Sr2AlNbO6 in Fm-3m, Mo substituting for Al, 1 in 4
functional: DFT-r2SCAN
computed maximum gap around the Fermi energy: 1.839 eV
computed gap between the highest occupied and lowest unoccupied levels: 0.579 eV

tetragonal SbTi3 in I4/mmm, neutral O_i defect, Ti-rich environment, 36 atoms per supercell
functional: DFT-r2SCAN
defect formation enthalpy ΔH_f: -5.0 eV

In4GaAlSb6 in C2
functional: rev-vdW-DF2
electronic density of states near the Fermi level (within about 0.4 eV): 0.409 states/eV per atom

monoclinic CuIr3 in C2/m
functional: DFT-PBEsol
electronic density of states near the Fermi level (within about 0.4 eV): 0.915 states/eV per atom

(110)-oriented tetragonal Hf5In surface in P4/mmm, film thickness 6.6 Å
functional: DFT-PBEsol
work function φ: 4.0 eV

(100)-oriented tetragonal AgSb4Sn5 surface in I4/mmm, film thickness 12.0 Å
functional: DFT-HSE06
computed band-gap energy: 0.0 eV

ScNiAl2 in Cmcm, (001) surface, 6.6 Å film
functional: SevenNet-0 (machine-learned potential)
specific surface energy: 1.5 J/m^2

cubic CuSbSe in P2_13
functional: DFT-r2SCAN
bulk elastic modulus: 72 GPa

tetragonal Cd2SSe in I4_1/amd
functional: optB86b-vdW
electronic density of states near the Fermi level (within about 0.2 eV): 0.245 states/eV per atom

(001)-oriented orthorhombic FePt2V surface in Pmmn, film thickness 9.4 Å
functional: DFT-r2SCAN
remark: doubtful
work function φ: 5.0 eV

(11-20)-oriented hexagonal OSc2Zr surface in P6_3/mmc, film thickness 6.3 Å
functional: HISS
electronic density of states near the Fermi level (within about 0.2 eV): 0.618 states/eV per atom

spinel Cu2GeO4, Ru_Cu defect, 1-in-8 replacement
functional: r2SCAN+rVV10
remark: doubtful: it includes the strain energy of another functional's geometry
substitutional energy: 1.4 eV

monoclinic Co2Cu5 in C2/m
functional: DFT-HSE06
remark: doubtful: the cells may be in different spin or electronic states, so their differences needn't come from the stated change
electronic density of states near the Fermi level (within about 0.2 eV): 0.283 states/eV per atom
electron spin polarization in an energy window around E_F: -23.00 %
max. atomic spin moment m_s: 2.037 μ_B

(10-10)-oriented hexagonal GeMn2 surface in P6_3/mmc, film thickness 14.2 Å
functional: DFT-r2SCAN
remark: doubtful: it includes the strain energy of another functional's geometry
specific surface energy: 1.2 J/m^2

trigonal vanadium diboride in P-3m1
functional: DFT-r2SCAN
a-axis length: 2.985 Å
c: 3.013 Å

Hf2Si in P-62m
functional: PET-MAD-S 1.6 (machine-learned potential)
G_H: 76.39 GPa
Hill-averaged Young's modulus: 191.3 GPa
elastic constant C11: 229.5 GPa
elastic constant C12: 74.03 GPa
elastic constant C13: 94.90 GPa
elastic constant C33: 174.9 GPa